Computed values

NaAgFeBr5 (C2/c) was studied in r2SCAN+U+rVV10 shifted to the HSE06 gap, where its calculated absorption onset energy minus bandgap equals 0.01 eV, its optical absorption edge at 10 μm⁻¹ (direct transitions only) equals 1.66 eV, its coefficient of direct absorption for 589 nm light equals 9.5 per μm and its maximum theoretical PV efficiency for a 0.5-micrometer-thick absorber (direct absorption only) equals 30.0 %.
Ba2CoAs2O8 (P-1) was studied in r2SCAN+U, where its ⟨q_Bader⟩(Ba) equals 1.68 e, its ⟨q_Bader⟩(Co) equals 1.39 e, its ⟨q_Bader⟩(As) equals 2.77 e and its ⟨q_Bader⟩(O) equals -1.29 e.
Within DFT (r2SCAN), the Pd-Pt-Al compound PdPt3Al4 (R3) is found to have an electronic DOS at the Fermi energy of 0.17 per eV per atom.
Cs2Mo3O10 (cesium molybdenum oxide) (C2/c) was studied in hybrid DFT (HSE06), where its calculated minimum direct band gap equals 5.01 eV and its calculated E_g^SOC equals 4.93 eV.